Calculated properties

Q: What does PBE+D3 give for barium nickel tantalate (P-3m1, #164)?
A: The spin moment per Ni atom is 1.59 Bohr magnetons.